Calculated properties

Compound, Space group, Functional, Formation energy from the elements [eV/atom]
Ca₂SnN₂, "Cmce, #64", r2SCAN meta-GGA, -0.82